Q: What does rev-vdW-DF2//r²SCAN+rVV10 give for W(CO)6 at the clean hexagonal La2O3(0001) surface (molecular adsorption, coverage 0.83 nm⁻²) (remark: not checked against measurements)?
A: The adsorption energy (negative if bound) is -0.75 eV.

Task: estimate the HSE06 on r²SCAN geometries result for an O atom (bonded to 2 In, 1 Ga and 1 Zn; 3.61 Å from the defect) at an O vacancy with one H 4.2 Å away (charge -1; as H on metal; the missing O was bonded to 2 In and 2 Ga; the metals nearest to the vacant site are In at 1.6 Å, Zn at 1.8 Å, Ga at 1.9 Å, Ga at 3.1 Å and Ga at 3.6 Å) in amorphous 2:3:1 indium-gallium-zinc oxide (remark: such values missed their lab check; a learned potential made the glass; it may ionize in a larger cell; metals trap two of the electrons, and in HSE06 such forms are almost never as stable as charge +1).
Answer: quadrupole coupling C_Q of ¹⁷O -3.35 MHz

Q: What does DFT-HSE06 give for a V_Si–H complex near the interface of HfSiO4 on Si(001) (d = 3.1 Å into Si, interface 1: upper Si(001)/HfSiO4) (remark: one site in one model; the defect moves or rebonds away from this site; its rebonding leaves an atom further out short of a bond; its depth differs with its charge; this method missed its lab check)?
A: The isotropic Si-29 hyperfine coupling of the atom with the most spin (charge state +2) is -240.2 MHz.

Q: What does r²SCAN+rVV10 give for the band of the O-H stretch of weakly hydrogen-bonded OH bonded to Si (the 2nd highest in wavenumber of 3 such; 2 modes per cell) at the reacting site after the step O-H* + HfCp2Cl2 → O-Hf(C5H5)2Cl* + HCl on low-cristobalite SiO2(101) (single-silanol coverage: 4.9 nm⁻²) (lateral cell size 1.6 nm²) (remark: not checked against measurements; the product may have lower forms)?
A: The infrared intensity (per cell, field normal to the surface) is 19 km/mol.

Task: estimate the DFT (LDA) result for rock salt GaN with Li on 8.33% of the cation sites and Si on 16.7% of the cation sites (stress-free, one quasi-random Ga36Si8Li4N48 cell) (remark: the same calculation in r2SCAN+rVV10 missed its lab check).
Answer: energy relative to the wurtzite phase 710.0 meV per formula unit

Task: estimate the HSE06 on r²SCAN geometries result for an O atom (neighbours Ga at 1.84 Å (which has 3 O), Ga at 1.88 Å (4 O), Ga at 1.93 Å (5 O); 2.86 Å from the defect) at an O vacancy holding one H (charge 0; as H on metal; the missing O was bonded to 2 Ga and 1 Zn; nearest metals Ga at 1.8 Å, Zn at 2.0 Å, Ga at 2.4 Å, Ga at 2.6 Å and Zn at 3.2 Å) in a-Ga-Zn-O (cation ratio Ga:Zn = 2:1) (remark: a learned potential made the glass; it may ionize in a larger cell; this form is never the stable one in HSE06).
Answer: net s spin on the atom (in its PAW sphere) 0.005 electrons and net p spin on the atom (in its PAW sphere) 0.043 electrons

Q: What does HISS give for Pt_Si–In_Si in silicon (total magnetic moment 0 μB for q = +1 and 1 μB for q = 0) (remark: this method missed its lab check)?
A: The transition level above valence band (+1/0) is 0.49 eV and the transition level below conduction band (+1/0) is 0.93 eV.

Task: estimate the RPBE//r²SCAN+rVV10 result for the ligand transfer O* + POCl3 → O-POCl2* + Cl*, which hands Cl to a top Mg atom (originally bonded to 5 O) on bare MgO(100) (1.41 nm² cell) (remark: not checked against measurements; a lower path may exist).
Answer: activation barrier (from the start of the path) 0.53 eV, transition-state energy (relative to the separated reactants) 0.72 eV, reverse barrier 1.24 eV and overall barrier (largest rise from any state to a later one) 0.72 eV